DFT results

hexagonal TaCrGe(10$\bar{1}$0) slab [P$\bar{6}$2m], 17.4 Å film | PBEsol | density of states within about 0.2 eV of the Fermi energy 0.588 states/eV per atom | spin polarization ratio near the Fermi energy -6.66 % | highest spin moment of any atom 1.917 Bohr magnetons
Ba2LaAg6 [P6/mmm], (10-10) surface, 14.4 Å film | AM05 | density of states within about 0.2 eV of the Fermi energy 0.642 states/eV per atom
Ca$_2$AgIn, slab model of the (100) surface, about 10 Å thick ({110} on the underlying cubic axes), with Sr for the outermost Ca | vdW-DF2 (remark: doubtful) | density of states within about 0.2 eV of the Fermi energy 0.711 states/eV per atom
tetragonal Ti$_4$NiZn [P4/mmm] | PBEsol | density of states within about 0.2 eV of the Fermi energy 0.822 states/eV per atom
rhombohedral LaScSe$_2$(11$\bar{2}$0) slab [R$\bar{3}$m], 11.9 Å film | r²SCAN | density of states within about 0.2 eV of the Fermi energy 0.528 states/eV per atom
tetragonal NbSiSb(100) slab [P4/nmm], 5.4 Å film | r²SCAN+SOC | density of states within about 0.2 eV of the Fermi energy 0.722 states/eV per atom
CrIr3 [Pm-3m] | rMS-RPBEl | density of states within about 0.2 eV of the Fermi energy 0.697 states/eV per atom | average Fermi velocity 5.700 10⁵ m/s | spin polarization ratio near the Fermi energy 38.90 % | highest spin moment of any atom 2.121 Bohr magnetons
rhombohedral W$_6$Ag(10$\bar{1}$0) slab [R$\bar{3}$], 10.3 Å film | r²SCAN+SOC | density of states within about 0.2 eV of the Fermi energy 0.648 states/eV per atom
rhombohedral Ta$_5$Ni$_8$(10$\bar{1}$1) slab [R$\bar{3}$m], 12.2 Å film | PBEsol | density of states within about 0.2 eV of the Fermi energy 0.927 states/eV per atom
tetragonal TiIr$_2$Ga(100) slab [I4/mmm], 8.1 Å film | optPBE-vdW (remark: doubtful) | density of states within about 0.2 eV of the Fermi energy 0.660 states/eV per atom
AsP [C2/m] | PBEsol | density of states within about 0.2 eV of the Fermi energy 0.187 states/eV per atom | average Fermi velocity 6.289 10⁵ m/s
CaAuSb [P63mc] | rVV10 | density of states within about 0.2 eV of the Fermi energy 0.063 states/eV per atom
Fe2CoNi3 [Cmmm] | r²SCAN | density of states within about 0.2 eV of the Fermi energy 0.504 states/eV per atom | spin polarization ratio near the Fermi energy -47.93 % | highest spin moment of any atom 3.069 Bohr magnetons
hexagonal Y$_3$Rh$_2$PdIn$_3$(10$\bar{1}$0) slab [P$\bar{6}$2m], 19.4 Å film | PBEsol | density of states within about 0.2 eV of the Fermi energy 0.679 states/eV per atom
orthorhombic VB(001) slab [Pnma], 4.3 Å film | PBEsol | density of states within about 0.2 eV of the Fermi energy 0.864 states/eV per atom
orthorhombic Nb$_5$Au(100) slab [Cmmm], 9.2 Å film | PBEsol | density of states within about 0.2 eV of the Fermi energy 1.150 states/eV per atom